DFT results

NbOI2-type monolayer of NbOCl2 in its polar form, doped by two symmetric gates, carriers at 300 K, atoms held fixed | DFT (PBEsol) (remark: not checked against measurements; rough if the carriers fill a light pocket) | Fermi energy minus valence-band-edge energy at a sheet hole density of 10×10¹³ cm⁻²: 6 meV | Fermi energy minus valence-band-edge energy at a sheet hole density of 3×10¹³ cm⁻²: 34 meV | Fermi energy minus valence-band-edge energy at a sheet hole density of 1×10¹³ cm⁻²: 62 meV | Fermi energy minus conduction-band-edge energy for a 2D electron concentration of 1×10¹³ cm⁻²: 17 meV | Fermi energy minus conduction-band-edge energy for a 2D electron concentration of 3×10¹³ cm⁻²: 76 meV
an α-In2Se3-type monolayer of Ga2Se3 in its polar form, the polar form is taken with its fourfold metal below and sixfold above, doped by two symmetric gates, carriers at 300 K, atoms held fixed | DFT-LDA (remark: not checked against measurements; rough if the carriers fill a light pocket) | Fermi energy minus valence-band-edge energy at a sheet hole density of 10×10¹³ cm⁻²: -70 meV | Fermi energy minus valence-band-edge energy at a sheet hole density of 3×10¹³ cm⁻²: -4 meV | Fermi energy minus valence-band-edge energy at a sheet hole density of 1×10¹³ cm⁻²: 34 meV | Fermi energy minus conduction-band-edge energy for a 2D electron concentration of 1×10¹³ cm⁻²: 51 meV | Fermi energy minus conduction-band-edge energy for a 2D electron concentration of 3×10¹³ cm⁻²: 117 meV
SnS-type monolayer of GeSe in its polar form, doped by two symmetric gates, carriers at 300 K, atoms held fixed | r2SCAN+rVV10 (remark: not checked against measurements; rough if the carriers fill a light pocket) | Fermi energy minus valence-band-edge energy at a sheet hole density of 10×10¹³ cm⁻²: -252 meV | Fermi energy minus valence-band-edge energy at a sheet hole density of 3×10¹³ cm⁻²: -100 meV | Fermi energy minus valence-band-edge energy at a sheet hole density of 1×10¹³ cm⁻²: -25 meV | Fermi energy minus conduction-band-edge energy for a 2D electron concentration of 1×10¹³ cm⁻²: 20 meV | Fermi energy minus conduction-band-edge energy for a 2D electron concentration of 3×10¹³ cm⁻²: 46 meV
an SnS-type monolayer of SnS in its polar form, doped by two symmetric gates, carriers at 300 K, atoms held fixed | r2SCAN+rVV10 (remark: not checked against measurements; rough if the carriers fill a light pocket) | Fermi energy minus valence-band-edge energy at a sheet hole density of 10×10¹³ cm⁻²: -156 meV | Fermi energy minus valence-band-edge energy at a sheet hole density of 3×10¹³ cm⁻²: -52 meV | Fermi energy minus valence-band-edge energy at a sheet hole density of 1×10¹³ cm⁻²: -4 meV | Fermi energy minus conduction-band-edge energy for a 2D electron concentration of 1×10¹³ cm⁻²: 14 meV | Fermi energy minus conduction-band-edge energy for a 2D electron concentration of 3×10¹³ cm⁻²: 70 meV